Computed values

## Ba3SrFe2Se9 (space group P3m1)
HSE12s results
remark: not the ground state
near-Fermi-level density of states (DOS, window half-width ≈ 0.4 eV): 0.328 states/eV per atom
spin polarization near EF: -1.74 %
largest local magnetic moment (spin contribution): 3.908 μB